beta-V2O5 (space group P21/m)
functional: PET-MAD-S 1.6+D3(BJ) (machine-learned potential)
lowest optical phonon at the zone centre (negative if imaginary): 97.18 cm⁻¹

Sc$_2$ZrPdPt$_2$ (space group C2/c, No. 15), +2% biaxial strain in the (001) plane, other dimensions held
functional: DFT (LDA)
density of states within about 0.4 eV of the Fermi level: 0.568 states/eV per atom

Ba$_2$HfO$_4$ (space group Pbam, No. 55)
functional: DFT-PBEsol
bulk modulus: 107 GPa

Li$_2$AuInCl$_6$ (space group R3, No. 146)
functional: DFT-r2SCAN
energy of formation: -1.4 eV/atom

HgCdS2 (space group Cm)
functional: DFT-HSE06
theoretical band gap: 1.2 eV

Pt5Pb3 (space group Cmmm)
functional: DFT-r2SCAN
volume: 19 Å³/atom

NbMoSi$_4$C$_6$ (space group P3m1, No. 156)
functional: HSE12s
theoretical band gap: 0.0 eV

Ba$_2$CoAuN (space group P4/mmm, No. 123)
functional: rev-vdW-DF2
remark: doubtful: it includes the strain energy of another functional's geometry
energy of formation: -0.6 eV/atom

Ti2InAl3 (space group Cmmm)
functional: PET-OMat-S (machine-learned potential)
volume: 17 Å³/atom

LiMoOsAl (space group F$\bar{4}$3m, No. 216)
functional: DFT-r2SCAN
volume: 14 Å³/atom

BaMg$_2$In$_2$ (space group I4/mmm, No. 139)
functional: PET-MAD-S 1.6 (machine-learned potential)
remark: without LO-TO splitting
top optical phonon: 204 cm-1

HfSn$_2$S$_4$Se$_2$ (space group P$\bar{3}$m1, No. 164)
functional: optB88-vdW
energy of formation: -0.9 eV/atom

InGa$_2$AlSb$_4$ (space group Pmm2, No. 25)
functional: DFT-PBEsol
remark: without LO-TO splitting
top optical phonon: 320 cm-1

Y$_3$PtGa$_3$Si$_2$ (space group P$\bar{6}$2m, No. 189)
functional: SOGGA
volume: 19 Å³/atom

barium selenite (space group P2$_1$/m, No. 11)
functional: DFT-HSE06
theoretical smallest direct gap: 5.299 eV

LaNi$_3$Cu$_2$ (space group P6/mmm, No. 191), -2.4% biaxial strain in the (0001) plane
functional: optB88-vdW
density of states within about 0.2 eV of the Fermi level: 0.590 states/eV per atom
energy relative to the unstrained cell: 13.46 meV/atom
mean in-plane stress, positive in tension: -6.195 GPa

W2N (space group P63/mmc)
functional: PET-OMAD-S (machine-learned potential)
volume: 12 Å³/atom

InVO4 (space group Pnc2), on the lattice of InNbO4
functional: mBEEF
theoretical smallest direct gap: 2.383 eV

Ba$_2$TiTaO$_6$ (space group Fm$\bar{3}$m, No. 225)
functional: DFT-HSE06
density of states within about 0.2 eV of the Fermi level: 0.169 states/eV per atom

CaSb$_2$SnO$_6$ (space group R3, No. 146), +0.75% shear strain between [1-100] and [0001]
functional: DFT-r2SCAN
static permittivity: 8

PbPdPt$_2$O$_6$ (space group Cmmm, No. 65)
functional: DFT-HSE06
remark: without LO-TO splitting
top optical phonon: 717 cm-1

Cu3Au-type NbIr$_3$, at 2 GPa
functional: HSE12
remark: without LO-TO splitting
top optical phonon: 188 cm-1

Zr$_2$Si$_2$SeS (space group P4mm, No. 99)
functional: DFT-r2SCAN
shear modulus (Hill average): 73.18 GPa
Young's modulus (Hill average): 175.2 GPa
highest zone-centre vibration of the computed cell: 397.9 cm⁻¹
Poisson's ratio (Hill average): 0.197
longitudinal speed of sound in a polycrystal: 6.027 km/s
transverse speed of sound in a polycrystal: 3.702 km/s

HfNbPd (space group P4/nmm, No. 129)
functional: DFT (LDA)
density of states within about 0.2 eV of the Fermi level: 0.744 states/eV per atom

LaSbS$_2$F$_2$ (space group Pmn2$_1$, No. 31)
functional: DD-r2SCANH
theoretical smallest direct gap: 3.034 eV

ScPt8 (space group I4/mmm)
functional: DFT-r2SCAN
energy of formation: -0.5 eV/atom

CdSnSeO$_6$ (space group P312, No. 149)
functional: DFT (LDA)
lowest optical phonon at the zone centre (negative if imaginary): 109.8 cm⁻¹

CaMn$_2$P$_2$ (space group I4/mmm, No. 139)
functional: DFT-PBEsol
volume: 14 Å³/atom

Mg$_3$Hf$_3$NiPd$_5$ (space group Cmm2, No. 35), at 8 GPa
functional: PET-MAD-S 1.6 (machine-learned potential)
remark: without LO-TO splitting
top optical phonon: 310 cm-1

MgHgSe2 (space group P3m1)
functional: r2SCAN+rVV10
remark: doubtful: it includes the strain energy of another functional's geometry
energy of formation: -0.8 eV/atom

Al$_4$SnSb (space group P4/mmm, No. 123)
functional: HISS+SOC
volume: 23 Å³/atom

WMoSn (space group I4/mmm)
functional: DFT-r2SCAN
lattice constant a: 3.196 Å
lattice constant c: 21.94 Å
density: 11.81 g/cm³
mean distance to the nearest neighbour: 2.737 Å
shortest distance from Sn to its first shell of neighbours: 2.854 Å
longest distance from Sn to its first shell of neighbours: 3.237 Å